Simulation summary

formula & case & method & remark & result \\
\hline
bare TiN(100) surface & Mo(CO)6 adsorbed on a full inhibitor layer of trichloro(propyl)silane (bound by Si(nPr)Cl3 → SiC3H7Cl2* + Cl*; 1.7 per nm²), 1.78 nm² surface unit cell & transition-state theory on r²SCAN+rVV10 & not checked against measurements; with estimated vibrations & activation energy of non-dissociative desorption at 250 °C (Arrhenius) 1.11 eV; log10(A$_{des}$ / s⁻¹) for molecular desorption at 250 °C 18.9; log10 of the molecular desorption rate constant in s⁻¹ at 150 °C 5.6; log10 of the molecular desorption rate constant in s⁻¹ at 250 °C 8.2; log10 of the molecular desorption rate constant in s⁻¹ at 350 °C 9.9 \\
wurtzite CoO(0001) with 5.7 bridging OH per nm² (a model of native cobalt oxide) & tricarbonyl(trimethylenemethane)ruthenium adsorbed on a full inhibitor layer of butylphosphonic acid (bound by BuPO3H2 → PC4H10O3* + H*; 2.8 per nm²), less one molecule per cell,, 1.40 nm² surface unit cell & transition-state theory on HSE06-D3(BJ)//r²SCAN+rVV10 & not checked against measurements; with estimated vibrations & activation energy of non-dissociative desorption at 250 °C (Arrhenius) 0.87 eV; log10 of the molecular desorption rate constant in s⁻¹ at 150 °C 7.2; log10 of the molecular desorption rate constant in s⁻¹ at 250 °C 9.2; log10 of the molecular desorption rate constant in s⁻¹ at 350 °C 10.5 \\
clean p(2×2)-reconstructed Ge(100) surface with asymmetric dimers & (tert-butyl)phosphine adsorbed, 1.28 nm² surface unit cell & transition-state theory on r²SCAN+rVV10 & - & activation energy of non-dissociative desorption at 250 °C (Arrhenius) 1.43 eV; log10(A$_{des}$ / s⁻¹) for molecular desorption at 250 °C 17.1; log10 of the molecular desorption rate constant in s⁻¹ at 150 °C 0.1; log10 of the molecular desorption rate constant in s⁻¹ at 250 °C 3.4; log10 of the molecular desorption rate constant in s⁻¹ at 350 °C 5.6; log10 of the molecular desorption rate constant in s⁻¹ at 450 °C 7.2 \\
bare (110) face of molybdenum & MoF6 adsorbed on a full inhibitor layer of ethanol (bound by EtOH → C2H5O* + ½ H2; 5.9 per nm²), less one molecule per cell,, 1.54 nm² surface unit cell & transition-state theory on optB88-vdW//r²SCAN+rVV10 & not checked against measurements; the inhibitors move aside, over an unknown barrier; the reference layer relaxed to a lower form; with estimated vibrations & activation energy of non-dissociative desorption at 400 °C (Arrhenius) 3.32 eV; log10 of the molecular desorption rate constant in s⁻¹ at 250 °C -15.8; log10 of the molecular desorption rate constant in s⁻¹ at 400 °C -8.6; log10 of the molecular desorption rate constant in s⁻¹ at 550 °C -4.1 \\